Computed values

With GW (G0W0@PBE), we obtain for PdTe2 (P-3m1) (+2.25% shear strain between [0001] and [1-100]) a density of states within about 0.2 eV of the Fermi level of 0.436 states/eV per atom and a mean Fermi velocity of 5.711 10⁵ m/s.
With TASK, we obtain for intermetallic TiNb₄ (No. 12) (under uniaxial strain of +0.8% in the [100] direction) a density of states within about 0.2 eV of the Fermi level of 1.211 states/eV per atom.
Calculations on Ti₃S₄Te₂ (No. 164) with MS-PBEl yield a density of states within about 0.2 eV of the Fermi level of 0.350 states/eV per atom.
With r²SCAN+rVV10, we obtain for intermetallic YPt₇ (No. 225) (using the ScPt₇ cell parameters) (remark: doubtful) a density of states within about 0.2 eV of the Fermi level of 0.908 states/eV per atom.
With rSCAN, we obtain for HgGeTe (No. 156) a density of states within about 0.2 eV of the Fermi level of 0.222 states/eV per atom and a mean Fermi velocity of 6.356 10⁵ m/s.
With LDA, we obtain for WMo₂Si₂C₅ (No. 160) a density of states within about 0.2 eV of the Fermi level of 0.474 states/eV per atom.
Calculations on SnGeCSi₅ (No. 16) (under uniaxial strain of -1.5% in the [001] direction) with SCAN yield a density of states within about 0.2 eV of the Fermi level of 0.094 states/eV per atom.
Calculations on Ag₂SnSTe₂ (No. 156) with LDA (VWN) yield a density of states within about 0.2 eV of the Fermi level of 0.626 states/eV per atom.
With PBEsol, we obtain for W2Mo3Ni (Pmmm) a density of states within about 0.2 eV of the Fermi level of 1.044 states/eV per atom.
With HSE06, we obtain for CrB₂ (chromium boride) (No. 166) ((10-10) in-plane biaxial strain of -2.4%) a density of states within about 0.2 eV of the Fermi level of 0.196 states/eV per atom.
Calculations on intermetallic Cu₇Pd₂ (No. 162) (using the Ni₇Pd₂ cell parameters) with optPBE-vdW yield a density of states within about 0.2 eV of the Fermi level of 0.340 states/eV per atom.
Calculations on intermetallic Sc₃Pd₂GaSn₃ (No. 174) with PBEsol yield a density of states within about 0.2 eV of the Fermi level of 0.571 states/eV per atom.
With HSEsol, we obtain for intermetallic TaCoPd₆ (No. 187) (remark: doubtful: the run may have ended in a false, metastable or unconverged electronic or spin state) a density of states within about 0.2 eV of the Fermi level of 0.427 states/eV per atom and a spin polarisation near the Fermi level of -45.35 %.
Calculations on Hf₂Zr₆ON (No. 225) (under uniaxial strain of +1% in the [110] direction) with LDA yield a density of states within about 0.2 eV of the Fermi level of 0.808 states/eV per atom.
Calculations on TiTaSnS6 (Cm) (on the lattice of HfTaSnS6) with HSE06 yield a density of states within about 0.2 eV of the Fermi level of 0.220 states/eV per atom.
Calculations on intermetallic ReNi₇ (No. 187) with PBEsol+SOC yield a density of states within about 0.2 eV of the Fermi level of 1.463 states/eV per atom.
Calculations on Zr3NbTi2Ge4 (Amm2) (+1.6% biaxial strain in the (100) plane) with PBEsol yield a density of states within about 0.2 eV of the Fermi level of 0.807 states/eV per atom, an energy relative to the unstrained cell of 6.218 meV/atom and a mean in-plane stress, positive in tension of 3.563 GPa.
Calculations on intermetallic CoNiFeCu (No. 25) with PBEsol yield a density of states within about 0.2 eV of the Fermi level of 0.784 states/eV per atom, a spin polarisation near the Fermi level of -55.53 % and a largest spin moment on one atom of 2.534 μB.
With r2SCAN, we obtain for intermetallic Ir₃Zn₄ (No. 166) a density of states within about 0.2 eV of the Fermi level of 0.596 states/eV per atom.
With PBEsol, we obtain for TaRhCoCd (I-4m2) a density of states within about 0.2 eV of the Fermi level of 0.420 states/eV per atom and a mean Fermi velocity of 4.672 10⁵ m/s.
With OFR2, we obtain for BeFe₂Si (beryllium iron silicide) (No. 225) a density of states within about 0.2 eV of the Fermi level of 0.842 states/eV per atom, a mean Fermi velocity of 3.687 10⁵ m/s, a spin polarisation near the Fermi level of -60.72 % and a largest spin moment on one atom of 0.604 μB.
With PBEsol+SOC, we obtain for Ti2Co3Ni2Al3 (P4mm) (at 2 GPa) a density of states within about 0.2 eV of the Fermi level of 0.783 states/eV per atom, a largest spin moment on one atom of 0.061 μB and a largest orbital moment on one atom, in size of 0.002 μB.
Calculations on intermetallic TaAgCu (No. 129) with TM yield a density of states within about 0.2 eV of the Fermi level of 0.437 states/eV per atom.
With OFR2, we obtain for Sc5RhAu4 (P4/mmm) (on the lattice of Sc5RhPd4) a density of states within about 0.2 eV of the Fermi level of 0.666 states/eV per atom.